DD-PBE0 on HSE06 geometries gives the (H_i–H_i) defect complex in ZrHfO4 in Pc (polar orthorhombic phase, Hf and Zr in alternate (001) planes, charge -1, spin 1/2, about C1 symmetry, nucleus: Zr with 1 H at 2.10 Å and 7 O at 2.10 to 2.37 Å, with the most spin) (remark: not checked against measurements; this charge is never the stable one) a C_Q(⁹¹Zr) of 29.8 MHz.

PBEsol on HSE06 geometries predicts that a V_Zr center in ZrSiO4 in I41/amd (charge -3, spin 1/2, about Cs symmetry, nucleus: Zr with 8 O at 2.13 to 2.28 Å, 4.59 Å from the atom with the most spin) (remark: this charge is never the stable one; the state is in doubt) has a C_Q(⁹¹Zr) of -22.2 MHz and a N↑ − N↓ in the atom's Voronoi cell of -0.001 electrons.

HSE06 predicts that the (V_O–H_i) defect complex in monoclinic ZrO2 (charge -2, spin 1/2, on the O site with 4 Zr at a mean 2.21 Å, about C1 symmetry, nucleus: Zr with 6 O at 2.08 to 2.27 Å, 3.44 Å from the atom with the most spin) (remark: not checked against measurements) has a C_Q(⁹¹Zr) of -37.4 MHz and a quadrupole asymmetry parameter of 0.39.

r2SCAN on HSE06 geometries predicts that interstitial Zr in diamond cubic Si in Fd-3m (charge +2, spin 1, about C3v symmetry, nucleus: Zr with 10 Si at 2.52 to 2.85 Å, part of the defect and with the most spin) (remark: not checked against measurements) has a C_Q(⁹¹Zr) of -8.27 MHz.

DD-PBE0 on HSE06 geometries predicts that the (Zr_Si–V_O) defect complex in quartz (SiO2) in P3221 (charge -1, spin 1/2, about C1 symmetry, nucleus: Zr with 3 O at 1.98 to 2.01 Å, part of the defect and with the most spin) (remark: not checked against measurements) has a C_Q(⁹¹Zr) of 39.7 MHz.